DFT results

gaseous AuCl2, name: gold dichloride by binary-encounter-Bethe (BEB) theory on Hartree-Fock orbitals with an ωB97M-V threshold (remark: not checked against measurements; Hartree-Fock's electronic state may differ from DFT's) => electron-impact ionization rate coefficient (Maxwellian electrons, kT = 2 eV) 1.6e-16 m³/s, electron-impact ionization rate coefficient (Maxwellian electrons, kT = 3 eV) 1.6e-15 m³/s, electron-impact ionization rate coefficient (Maxwellian electrons, kT = 5 eV) 1.2e-14 m³/s, electron-impact ionization rate coefficient (Maxwellian electrons, kT = 10 eV) 7e-14 m³/s